Simulation summary

Compound, Symmetry, Theory, Remark, Result
Na3PtO4, "P2/c, #13", r²SCAN, the magnetic order is undecided, total magnetic moment per atom 0.12 Bohr magnetons per atom
YRh2Si2, "I4/mmm, #139", r²SCAN, -, cell volume per atom 16.2 Å³/atom